GGA-PBEsol predicts that Fe_Ni⁰ in inverse spinel NiFe2O4 (space group Imma, no. 74) (28 atoms per supercell, pure elements as reference) (remark: doubtful) has a formation energy of -0.51 eV.